DFT results

[PBEsol ΔSCF on r2SCAN+rVV10 geometries] pristine am-InGaZnO4 surface, Mo atom (bonded to 2 O and 2 Cl, and to 2 O of the surface) of intact adsorbed MoO2Cl2, adsorbate coverage of 0.86 per nm² (remark: its lab check passed, but had no case like this; one small patch, and a learned potential made the glass; partly dissociated, with a bond stretched by over 18%; its calibration, in a metal, may not carry over; at best metastable, as a reacted form is lower; less sure, as electrons probably drifted into a level that the hole pulls down; functionals disagree widely; less sure for a transition metal in a compound): Mo 3d5/2 core ionization energy (relative to the vacuum level of the surface with no adsorbate, calibrated using one experimental peak) = 238.10 eV
[rev-vdW-DF2] Co/Si-terminated CoSi(100) with adsorbed Si3H8 (remark: this method missed its lab check on binding energies; an adsorbate has partly split; some starts fell apart, so it may be short-lived): adsorption Gibbs free energy ΔG_ads(T, p) at T = 200 °C and p = 10 Pa, harmonic approximation = -2.01 eV, adsorption Gibbs free energy ΔG_ads(T, p) at T = 300 °C and p = 10 Pa, harmonic approximation = -1.70 eV, adsorption Gibbs free energy ΔG_ads(T, p) at T = 400 °C and p = 10 Pa, harmonic approximation = -1.40 eV
[r2SCAN] In-Ga-Zn oxide (amorphous, 2:3:1 metal atomic ratio), hydroxyl's H at interstitial H (charge -1; with two electrons trapped on metals) (remark: such values missed their lab check, which had only other elements; a learned potential made the glass; some sites may ionize in a larger cell; some sites include a lasting rearrangement of the glass; most sites are probably less stable than at charge +1): mean magnitude of the ²H quadrupolar coupling constant C_Q over 8 sites = 0.214 MHz, magnitude of the ²H NQCC C_Q, lowest of 8 sites = 0.180 MHz, ²H nuclear quadrupole coupling constant C_Q (absolute value, maximum over 8 sites) = 0.279 MHz, standard deviation (1σ) of the magnitude of the ²H quadrupolar coupling constant C_Q over 8 sites = 0.030 MHz
[r2SCAN+rVV10] hydroxylated α-quartz SiO2(0001) (9.7 geminal silanols/nm²) after adsorption of 4.2 HF/nm², 1.44 nm² slab cell (remark: a rebuilt layer, which a real surface needn't reach; from a provisional projection): back-bond strength as mean ICOHP before modification, Si–O bonds that stay intact at surface Si bonding to 1 added F = -8.92 eV, mean ICOHP of the intact Si–O back bonds after modification, for surface Si bonded to 1 added F = -9.14 eV
[ωB97M-V/C-PCM//B3LYP-D4] Si–Si hydrolysis of SiH2(SiH3)-SiH3 (silicon cluster model, aqueous, NH3-assisted), associative attack at 1 molar etchant, with 3 more water molecules included explicitly (remark: this method missed its lab check): G(product complex) − G(separated reactants) at 25 °C = -33.3 kJ/mol
[PBEsol + Boltzmann transport] L12 Al3Li(111) under a thin melt-quenched TiN layer, layer of 43 atoms per nm², mean of 2 samples, 111 Å² surface cell (remark: the same calculation in r2SCAN missed its lab check on pure metals; a learned potential made the layer; so thin a layer can crystallize, which makes the result depend on the cell): 1 - p (0 for a specular surface) = 0.913, excess resistivity × film thickness per surface, thick-film limit = 12.91 μΩ cm nm
[RPBE//rev-vdW-DF2] cleavage of a bond to I in SiI3N(C(CH3)(NCH3))(CH3)* forming SiI2N(C(CH3)(NCH3))(CH3)* and I* on CsCl-type RuSi(110) terminated by a mixed Ru/Si layer (remark: a lower, chelated state may have been missed; the reactant is unbound in this method, so this means little): forward activation barrier from the adsorbed reactant = 0.12 eV
[r2SCAN on PBEsol geometries] cubic Al3Li in Pm-3m, atomic site-swapping disorder, LRO parameter 0.74, ordered = 1, random = 0: g(EF), electronic density of states per atom at the Fermi level = 0.33 states/(eV atom), energy per atom relative to the perfect crystal = 0.022 eV per atom
[r2SCAN] hexagonal GaN (gallium nitride) in P63mc, Si_N at the ESF on the (0001) plane, charge state -1 (remark: not checked against measurements): dopant segregation energy at the site closest to the fault plane, taken from the side of the polar fault with the lower dopant energy, negative values meaning segregation is favored = -0.032 eV, dopant segregation energy at the most favorable site near the fault, taken from the side of the polar fault with the lower dopant energy, negative values meaning segregation is favored = -0.063 eV
[r2SCAN] GaAs (gallium arsenide), nearest-neighbor H_i–O_As pair, charge state +2: mean QTAIM charge q(Ga) of 2 atoms 2.2 Å from the centre of the defect = 0.87 e, QTAIM charge of a single Ga atom 3.0 Å away from the defect centre = 0.60 e, mean QTAIM charge q(As) of 2 atoms 3.3 Å from the centre of the defect = -0.67 e, QTAIM charge of a single As atom 3.4 Å away from the defect centre = -0.68 e, QTAIM charge of a single Ga atom 3.8 Å away from the defect centre = 0.64 e, QTAIM charge of a single Ga atom 3.9 Å away from the defect centre = 0.67 e
[PBEsol on HSE06 geometries] Si (silicon), nearest-neighbor C_i–S_Si pair, charge +1, spin 1/2, about Cs symmetry, nucleus: S with 1 C at 1.74 Å and 2 Si at 2.26 Å, part of the defect, 1.74 Å from the atom with the most spin (remark: another electronic state than HSE06's): ³³S quadrupolar coupling constant CQ = 26.5 MHz, N↑ − N↓ in the atom's Voronoi cell = 0.005 electrons
[B2GP-PLYP-D3(BJ)//ωB97X-D3(BJ)] gas-phase dissociation In(OiPr) → In + OiPr (remark: not checked against measurements): D_0 = 3.60 eV
[rev-vdW-DF2] the reaction AlH(CH3)2F* + RuF4* → Al(CH3)2F* + RuHF4* on Al-terminated RuAl(100) (remark: this method missed its lab check; the barrier may be too low, as DFT didn't follow the whole path; a much lower path may exist): ΔE‡ from the separately adsorbed reactants = 1.48 eV
[LAK on r2SCAN geometries] In-Ga-Zn oxide (amorphous, 3:1:2 metal atomic ratio), O atom (bonded to 3 In and 1 Zn at 2.07 to 2.28 Å), pristine structure from quench run 3 (remark: such values missed their lab check; a learned potential made the glass): ¹⁷O QCC (C_Q) = 3.87 MHz
[transition-state theory on rev-vdW-DF2//r2SCAN+rVV10] Cu(111) (clean surface), reaction [C4H9S]* + Hf(MeCp)2Me(OMe) → Me* + [C4H9S]Hf(MeCp)2(OMe)* (Hf(MeCp)2Me(OMe) = methoxo(methyl)bis(methylcyclopentadienyl)hafnium) at a full inhibitor layer of butanethiol (bound by BuSH → C4H9S* + ½ H2; 6.1 per nm²), A = 1.48 nm², P = 10 Pa (remark: not checked against measurements; a higher saddle may lie on the way; a product has no bond to the surface, and might desorb; a surface atom is drawn up, over an unknown barrier; an inhibitor lifts off the surface, over an unknown barrier; from a constrained structure, not a true saddle; includes a rearrangement of the surface; the top may be a constrained point on the way into the layer; with estimated vibrations): lg(k_rev/s⁻¹), T = 250 °C = 4.6
[r2SCAN] zinc-blende InP in F-43m, interstitial H next to interstitial H, in its lowest form at each charge: relaxation volume ΔV_rel of the 0 charge state = 5.8 Å3, lowest (most negative or least positive) strain derivative of the formation energy among defect orientations, (001) biaxial tension, q = 0 = -34 meV/%, (dE_f/dε_∥)_max over orientations, (001) biaxial strain, tension positive, q = 0 = -17 meV/%, minimum ∂E_form/∂ε over orientations, uniaxial tension along [110] with lateral relaxation, charge state 0 = -17 meV/%, rate of change of the formation energy with uniaxial-stress tensile strain along [110], q = 0, highest value over orientations = -8 meV/%